First-principles data

When an O atom (bonded to 2 Ga and 1 Zn; 3.64 Å from the defect) at an O vacancy holding one H (charge +1; as H on metal; the missing O was bonded to 1 In, 1 Ga and 1 Zn; nearest metals Ga at 2.0 Å, In at 2.1 Å, Zn at 2.7 Å, In at 3.1 Å and Ga at 3.4 Å) in a-InGaZnO4 cooled at a rate of 270 × 10¹² K/s is calculated with LAK on r²SCAN geometries (remark: such values missed their lab check; a learned potential made the glass), the quadrupole coupling C_Q of ¹⁷O is 5.02 MHz.